Within SevenNet-l3i5 (machine-learned potential), Nb5Bi (Cmmm) (remark: doubtful: it relaxed to a cell whose proportions differ from the given one's by over 8%) is found to have an atomic volume of 19.3 A^3/atom.